DFT (r2SCAN) gives O_i defect in amorphous In-Ga-Zn oxide, cation ratio In:Ga:Zn = 1:3:6 (charge -2, as an oxide ion, with O bonded to Zn at 1.98 Å, Ga at 2.08 Å, Zn at 2.10 Å, In at 2.22 Å, Zn at 2.29 Å) (remark: a learned potential made the glass; a lower form exists) a highest defect-mode frequency in the harmonic, fixed-host approximation of 474 cm⁻¹ and a net atomic charge of that O from Bader analysis of -1.31 e.